First-principles data

In₄AlAs₅ (I4̄) was studied in PET-OMat-S (machine-learned potential), where its E_form equals -0.28 eV per atom. LiFeSSe (P3m1) was studied in PET-OMat-S (machine-learned potential), where its E_form equals -0.48 eV per atom. Within r²SCAN, Ga₃AlN₂P₂ (Cm) is found to have an E_form of -0.49 eV per atom. Within GGA-PBE, In₂PSb (R3̄m) is found to have an E_form of 0.01 eV per atom. Within GGA-PBEsol, TiN (remark: doubtful: it includes the strain energy of another functional's geometry) is found to have an E_form of -1.96 eV per atom. Measurements on it find a formation enthalpy of -336.6 kJ/mol (face-centred cubic, 298 K). Within r²SCAN, ZnCdTi3O8 (R3m) is found to have an E_form of -2.68 eV per atom. Within SevenNet-l3i5+D3(BJ) (machine-learned potential), Bi₂Ge₂O₇ (Fd3̄m) is found to have an E_form of -1.54 eV per atom. CdZnPbO₄ (Pmma) was studied in GGA-PBE, where its E_form equals -1.07 eV per atom. Within GGA-PBEsol, TiAl₂GaO₆ (R3) is found to have an E_form of -2.69 eV per atom. ScZnAlO₄ (R3m) was studied in MACE-MPA-0 (machine-learned potential), where its E_form equals -2.88 eV per atom. Within GGA-PBE, In₄Ga₃P₆As (Cm) (remark: doubtful: it includes the strain energy of another functional's geometry) is found to have an E_form of -0.29 eV per atom. Cu₂GaBSe₄ (I4̄) was studied in MACE-MPA-0 (machine-learned potential), where its E_form equals -0.29 eV per atom.